DFT results

Compound & Space group & Functional & V/N [Å³ per atom] \\
\hline
tetragonal CaCu4Mn2O8 & #139 & r²SCAN+U & 13.3 \\